Calculated properties

compound, symmetry, case, theory, result
full-Heusler ZrCo₂Ga, -, -, PET-OMat-S (machine-learned potential), modulus of rigidity (Hill average) 68.84 GPa; Young's modulus E in the Hill approximation 179.8 GPa; elastic tensor component C11 230.5 GPa; elastic tensor component C12 116.0 GPa; elastic tensor component C44 77.85 GPa; polycrystalline Poisson's ratio ν (Hill average) 0.306
V₂Pt₃, "I4/mmm, No. 139", -, PET-OMAD-S (machine-learned potential), modulus of rigidity (Hill average) 122.0 GPa; Young's modulus E in the Hill approximation 315.8 GPa; elastic tensor component C11 474.7 GPa; elastic tensor component C12 109.3 GPa; elastic tensor component C13 181.6 GPa; elastic tensor component C33 402.6 GPa
Zn₃P₂O₈, "P1̄, No. 2", -, MACE-MPA-0 (machine-learned potential), modulus of rigidity (Hill average) 36.42 GPa; Young's modulus E in the Hill approximation 93.39 GPa; polycrystalline Poisson's ratio ν (Hill average) 0.282; polycrystalline longitudinal elastic wave velocity v_l 5.355 km s⁻¹; shear sound speed (polycrystalline) 2.950 km s⁻¹; elastic-constant Debye temperature T_D 430.2 K
ZrTiCu, "Cmmm, No. 65", -, PET-OMat-S (machine-learned potential), modulus of rigidity (Hill average) 44.81 GPa; Young's modulus E in the Hill approximation 117.9 GPa; polycrystalline Poisson's ratio ν (Hill average) 0.316; polycrystalline longitudinal elastic wave velocity v_l 5.090 km s⁻¹; shear sound speed (polycrystalline) 2.642 km s⁻¹; elastic-constant Debye temperature T_D 339.3 K
Mo3MnGa2C2, P3m1, -, PET-OMat-S (machine-learned potential), modulus of rigidity (Hill average) 88.90 GPa; Young's modulus E in the Hill approximation 225.6 GPa; elastic tensor component C11 262.2 GPa; elastic tensor component C12 93.17 GPa; elastic tensor component C13 125.8 GPa; elastic tensor component C33 251.8 GPa
Hf₅Sb₄, "P6₃/mcm, No. 193", -, MACE-MPA-0 (machine-learned potential), modulus of rigidity (Hill average) 39.70 GPa; Young's modulus E in the Hill approximation 106.8 GPa; elastic tensor component C11 181.3 GPa; elastic tensor component C12 96.64 GPa; elastic tensor component C13 70.63 GPa; elastic tensor component C33 198.9 GPa
Be3Zn4S5Se2, R3m, -, MACE-MPA-0 (machine-learned potential), modulus of rigidity (Hill average) 37.79 GPa; Young's modulus E in the Hill approximation 97.68 GPa; elastic tensor component C11 132.7 GPa; elastic tensor component C12 58.42 GPa; elastic tensor component C13 42.28 GPa; elastic tensor component C33 155.1 GPa
Ta₃MoW₂C₃, "P3m1, No. 156", -, MACE-MPA-0 (machine-learned potential), modulus of rigidity (Hill average) 121.4 GPa; Young's modulus E in the Hill approximation 321.7 GPa; elastic tensor component C11 492.8 GPa; elastic tensor component C12 197.2 GPa; elastic tensor component C13 214.7 GPa; elastic tensor component C33 520.0 GPa
BePbN₂, "I4̄2d, No. 122", at the lattice parameters of BeGeN₂, GGA-PBEsol, modulus of rigidity (Hill average) 78.76 GPa; Young's modulus E in the Hill approximation 220.3 GPa; elastic tensor component C11 427.4 GPa; elastic tensor component C12 352.9 GPa; elastic tensor component C13 319.2 GPa
CsK₃S₂, "Ibam, No. 72", -, MACE-MPA-0 (machine-learned potential), modulus of rigidity (Hill average) 8.87 GPa; Young's modulus E in the Hill approximation 22.51 GPa; Γ-point frequency of the computational cell's topmost phonon branch 178.9 cm⁻¹; total energy with respect to the P4̄m2-ordered phase -9.657 meV/atom; polycrystalline Poisson's ratio ν (Hill average) 0.268; polycrystalline longitudinal elastic wave velocity v_l 3.488 km s⁻¹
CsRb₂Ag₃As₂, "R3̄m, No. 166", -, PET-MAD-S 1.6 (machine-learned potential), modulus of rigidity (Hill average) 10.10 GPa; Young's modulus E in the Hill approximation 26.43 GPa; elastic tensor component C11 35.52 GPa; elastic tensor component C12 13.84 GPa; elastic tensor component C13 16.95 GPa; elastic tensor component C33 41.47 GPa
Zn₄SeSTe₂, "Ama2, No. 40", -, Stillinger-Weber (force field), modulus of rigidity (Hill average) 33.93 GPa; Young's modulus E in the Hill approximation 89.83 GPa; Γ-point frequency of the computational cell's topmost phonon branch 416.4 cm⁻¹; total energy with respect to the I4̄-ordered phase 7.133 meV/atom; polycrystalline Poisson's ratio ν (Hill average) 0.324; polycrystalline longitudinal elastic wave velocity v_l 4.986 km s⁻¹